## attack of aqueous OH⁻ on the SiGe cluster model SiF₃-Si(SiH₃)₂GeH₃ with cleavage of the Si–Si bond, 3 further explicit waters, etchant at 1 mol/L, associative path
ωB97M-V/SMD//B3LYP-D4 results
remark: this method missed its lab check
electronic energy of the first intermediate relative to the separated reactants (adduct): -151.9 kJ/mol
electronic energy of the second transition state relative to the separated reactants (Si-O forms): -120.5 kJ/mol
electronic energy of the second intermediate relative to the separated reactants (adduct): -130.2 kJ/mol
electronic energy of the third transition state relative to the separated reactants (Si-Si breaks): -108.3 kJ/mol
electronic energy of the third intermediate relative to the separated reactants (with the bond broken and a new group on the center): -132.8 kJ/mol
electronic energy of the fourth transition state relative to the separated reactants (H transfer): -110.9 kJ/mol

## HF₂⁻-induced splitting of SiF₃-OSiH₃ (SiO₂ model cluster) at its Si–O bond under aqueous conditions, no further explicit waters, etchant at 1 mol/L, associative path
ωB97M-V/SMD//B3LYP-D4 results
remark: this method missed its lab check; with so few waters the separated reactants lie too high, so the etchant seems too reactive
electronic energy of the first intermediate relative to the separated reactants (adduct): -85.1 kJ/mol
electronic energy of the second transition state relative to the separated reactants (Si-F forms and H transfer): -18.0 kJ/mol
electronic energy of the second intermediate relative to the separated reactants (adduct): -105.3 kJ/mol
electronic energy of the third transition state relative to the separated reactants (Si-O breaks): -87.1 kJ/mol
electronic energy of the product complex relative to the separated reactants: -102.3 kJ/mol